Compound, Space group, Method, Result
monoclinic CsTaAsPO8, "Cm, No. 8", HSE06 hybrid DFT, mean bond length at the P site for 4-fold coordination 1.534 Å; mean bond length at the As site for 4-fold coordination 1.681 Å
monoclinic Ga3Al2N2Sb2P, "Cm, No. 8", r2SCAN meta-GGA, mean bond length at the P site for 4-fold coordination 2.386 Å; mean bond length at the Sb site for 4-fold coordination 2.609 Å
monoclinic InGa2AlP3N, "Cm, No. 8", r2SCAN meta-GGA, mean bond length at the P site for 4-fold coordination 2.386 Å; mean bond length at the N site for 4-fold coordination 2.092 Å
FePSe, P21/c, HSE06 hybrid DFT, mean bond length at the P site for 4-fold coordination 2.301 Å
monoclinic InGa4PN3Sb, "Cm, No. 8", r2SCAN meta-GGA, mean bond length at the P site for 4-fold coordination 2.374 Å; mean bond length at the N site for 4-fold coordination 2.077 Å
monoclinic ordered BaMnRhAs1.5P0.5, "C2, No. 5", GGA-PBEsol, mean bond length at the P site for 4-fold coordination 2.257 Å; mean bond length at the As site for 4-fold coordination 2.379 Å
monoclinic In5GaP2Sb4, "Cm, No. 8", r2SCAN meta-GGA, mean bond length at the P site for 4-fold coordination 2.595 Å
Ga6NSbP2As2, Pm, r2SCAN meta-GGA, mean bond length at the P site for 4-fold coordination 2.360 Å; mean bond length at the Sb site for 4-fold coordination 2.555 Å
monoclinic SrPt4P6, "C2/c, No. 15", r2SCAN meta-GGA, mean bond length at the P site for 4-fold coordination 2.354 Å
In5SbP2S3, Pmm2, HSE06 hybrid DFT, mean bond length at the P site for 4-fold coordination 2.560 Å
monoclinic In10N2As3PSb4, "Pm, No. 6", GGA-PBEsol, mean bond length at the P site for 4-fold coordination 2.562 Å; mean bond length at the As site for 4-fold coordination 2.626 Å
orthorhombic CsRu2AsP, "Cmcm, No. 63", r2SCAN meta-GGA, mean bond length at the P site for 4-fold coordination 2.279 Å
monoclinic Ga2Al2B2AsP5, "C2, No. 5", HSE06 hybrid DFT, mean bond length at the P site for 4-fold coordination 2.233 Å; mean bond length at the As site for 4-fold coordination 2.372 Å
monoclinic Mg4In2AsPN8, "Pm, No. 6", r2SCAN meta-GGA, mean bond length at the P site for 4-fold coordination 1.666 Å; mean bond length at the As site for 4-fold coordination 1.803 Å
triclinic ordered InAs0.6P0.2Sb0.2, "P1, No. 1", r2SCAN meta-GGA, mean bond length at the P site for 4-fold coordination 2.576 Å